{"compound": "monoclinic Ca₂Ag₂USe₆", "space_group": "C2/m, no. 12", "method": "r²SCAN+rVV10", "mean energy of the filled selenium 4p states measured from the valence band edge [eV]": -2.29}
{"compound": "orthorhombic Mn₅PdPt₄", "space_group": "Pmmm, no. 47", "method": "DFT (r2SCAN)", "first-neighbor distance r(Mn–Pt) [Å]": 2.70, "first-neighbor distance r(Mn–Pd) [Å]": 2.72}
{"compound": "tetragonal Cu₂AuAl", "space_group": "I4/mmm, no. 139", "method": "DFT (r2SCAN)", "formation energy per atom [eV/atom]": -0.24}
{"compound": "tetragonal Ca₂Pd₄ZnGe₃", "space_group": "P4̄m2, no. 115", "method": "DFT (r2SCAN)", "interband contribution to ε_2 at 3 eV": 5.0, "interband contribution to ε_2 at 5 eV": 5.9}